DFT results

formula & space group & case & functional & remark & result \\
\hline
In2GaN3 & P3m1 & neutral Ga interstitial, 36-atom cell & rSCAN & doubtful: the moment doesn't fit the electron count, so bands are partly filled on this k-mesh & total spin moment per cell 0.875 μB; largest local spin magnetic moment μ_spin 0.117 μB \\
IrRhNiAl3 & P4mm, #99 & (110) surface, 4.2 Å thick & PET-OMat-S (machine-learned potential) & - & surface formation energy 1.77 J m⁻² \\